mBEEF run on HfTi2ZrN4 (P3m1), on the lattice of HfTi2MoN4 finished: N(E) within ~0.2 eV of E_F = 0.330 states/eV per atom
rSCAN run on Ti6Si2As (No. 189) (remark: doubtful: it includes the strain energy of another functional's geometry) finished: formation enthalpy = -0.8 eV atom⁻¹
DFT (r2SCAN) run on NaCaLaBr6 (No. 143), (11-20) biaxial strain, ε = -0.75% finished: mean atomic volume = 28 Å^3/atom
DFT (r2SCAN) run on PoAlGaSe4 (No. 82) finished: static k value = 14
DFT (PBEsol) run on BaCaAs2 (No. 187), -1% strain applied along the [1-100] axis (remark: without LO-TO splitting) finished: top zone-centre optical mode = 223 cm-1
DFT (r2SCAN) run on LuAu4In (No. 65) finished: mean atomic volume = 19 Å^3/atom
MACE-MPA-0 (machine-learned potential) run on CaGe4O9 (No. 5), (010) biaxial strain, ε = +0.5% finished: strain energy = 0.412 meV per atom, average of the two in-plane principal stresses (tension taken as positive) = 1.045 GPa
DFT (r2SCAN) run on Cu7AgO4 (C2/m) finished: ω_max(Γ) of the simulation cell = 696.4 cm-1